{"formula": "disilver selenide", "sg": "P-3m1", "xc": "r2SCAN", "density [g/cm3]": 7.927, "mean nearest-neighbour distance [Å]": 2.736, "lattice constant a [Å]": 4.255, "length of lattice vector c [Å]": 3.937, "mean bond length between the Ag site and its 6 nearest neighbours [Å]": 2.815, "experiment": "Ag2Se (orthorhombic, P212121): density 8.237 g/cm³ (293 K, X-ray diffraction)"}
{"formula": "RbIn3I4", "sg": "Cmmm", "xc": "HSE06", "computed bandgap energy [eV]": 2.24}
{"formula": "In2PSb", "sg": "P-4m2", "xc": "HSE06", "near-Fermi-level density of states (DOS, window half-width ≈ 0.2 eV) [states/eV per atom]": 0.340, "mean Fermi velocity ⟨v_F⟩ [10⁵ m/s]": 11.15}
{"formula": "alpha-oxygen", "sg": "C2/m", "case": "under 3 GPa", "xc": "mBJ", "net magnetic moment μ [μB/atom]": 1.00}